HSE06 gives a (100)-oriented surface of titanium tantalum germanide (TiTa2Ge2) (#127) (13.4 Å thick film) (remark: doubtful: it includes the strain energy of another functional's geometry) a surface energy γ of 2.63 J/m^2. GAM gives Bi substituting for Pb in pyrite-type PbO2 (Pa-3) (1 in 16) (remark: doubtful) a ΔE_sub of -1.08 eV. r2SCAN predicts that a (10-10)-oriented intermetallic Ru5Ni surface (#155) (5.3 Å thick film) has a N(E) within ~0.2 eV of E_F of 1.524 states/eV per atom. HSE06 predicts that a (001)-oriented surface of zirconium cobalt germanide (ZrCo4Ge6) (#121) (12.8 Å thick film) (remark: doubtful: it includes the strain energy of another functional's geometry) has a surface energy γ of 1.42 J/m^2. r2SCAN+D3(BJ)+SOC gives a La-on-Ba substitution (LaBa) (12-fold site) in barium scandium oxide (Ba4Sc3O10) (#139) (1-in-8 replacement) a N(E) within ~0.4 eV of E_F of 0.899 states/eV per atom. PBEsol gives TiMoN (I41md) a N(E) within ~0.2 eV of E_F of 0.830 states/eV per atom. r2SCAN gives an isolated sheet of ScAgP2Se6 an EA of 4.01 eV. PBEsol predicts that intermetallic Nb8CuNi3Al12 (#166) has an atomic volume of 14.7 Å3/atom. r2SCAN+rVV10 predicts that ScNbFeSiGe (Cm) has a N(E) within ~0.4 eV of E_F of 0.688 states/eV per atom and an enthalpy of mixing ΔH_mix from the C2/m end members ScNbFeSi2 and ScNbFeGe2 of 3.355 meV atom⁻¹. PET-OMat-S (machine-learned potential) gives titanium ruthenium silicide (TiRu6Si5) (#65) a Hill-averaged shear modulus G_H of 109.9 GPa, a Hill Young's modulus E_H of 286.1 GPa, a VRH Poisson's ratio of 0.302, a longitudinal wave velocity of the polycrystalline aggregate of 6.743 km s⁻¹, a transverse acoustic velocity v_T in polycrystalline form of 3.590 km s⁻¹ and a Debye temperature derived from elastic moduli of 509.2 K. r2SCAN predicts that Ca5Se4Te (#87) has a ΔE_f of -2.23 eV/atom. BLYP predicts that BaPtAs2O8 (C2/m) has a calculated largest spacing between adjacent energy levels near the Fermi level of 1.438 eV and a calculated occupied-unoccupied gap of 1.438 eV. HSE06 predicts that D019 Mn3Ge has a net magnetic moment μ of 3.17 Bohr magnetons per atom. In the lab, Mn3Ge (D0_22, I4/mmm) shows a saturation moment per atom of 0.23 μB (298 K, composition Mn3.4Ge). r2SCAN predicts that the neutral N vacancy (VN) (site 2 of 8) in GaAl4B3N8 (#8) (32-atom simulation cell) has a net spin magnetisation per cell of 1 Bohr magnetons and a max. atomic spin moment m_s of 0.143 Bohr magnetons. r2SCAN+SOC predicts that yttrium silver selenide (YAgSe2) (#164) (remark: doubtful: it includes the strain energy of another functional's geometry) has a ΔE_f of -1.42 eV/atom. r2SCAN+D3(BJ) predicts that neutral Ca on the Sn site (CaSn) in potassium calcium tin oxide (K2CaSnO4) (#10) (32-atom simulation cell) has a net spin magnetisation per cell of 2 Bohr magnetons and a max. atomic spin moment m_s of 0.507 Bohr magnetons.